{"compound": "one Na atom inserted into an a-C:H network containing 36% hydrogen", "system": "charge 0, mean over cells' lowest sites", "method": "r²SCAN", "remark": "this method missed its lab check; the glass is a bond-switching model; charge or spin leaves the guest in some cells", "nearest-neighbor distance of Na [Å]": 2.35}
{"compound": "cubic SiC", "space_group": "No. 216", "system": "Na occupying an interstitial site at an APB on the (110) plane, after sliding sideways from the ideal structure, charge +1", "method": "r²SCAN", "distance between sodium and its closest atom at the energetically most favorable site in the fault [Å]": 2.049, "nearest-neighbor distance of Na far from the fault [Å]": 1.987}